- Ga₆AlInP₈ [#6], ε_[010] = +1.6%, uniaxial: PBE+D3(BJ) hole effective mass (harmonic mean over directions) 0.209 m₀
- TiPBr [#156]: LDA (VWN) hole effective mass (harmonic mean over directions) 1.644 m₀
- Ga₃P₂As [#156], [11̄00]–[0001] shear strain: +1.8%: PW91 hole effective mass (harmonic mean over directions) 0.172 m₀
- CsCuO₂ [#63], (001) biaxial strain, ε = -0.75%: TPSS (remark: doubtful) hole effective mass (harmonic mean over directions) 3.521 m₀